First-principles data

With DFT (LDA), we obtain for SnBi2S6 [R3] (-1% biaxial strain in the (0001) plane) a density of electronic states g(E) within roughly 0.2 eV on either side of the Fermi level of 0.473 states/eV per atom.
Calculations on ordered Nb0.25Ta0.75 [P4/mmm] with DFT-PBE yield a density of electronic states g(E) within roughly 0.2 eV on either side of the Fermi level of 1.355 states/eV per atom and an average Fermi velocity of 5.238 10⁵ m/s.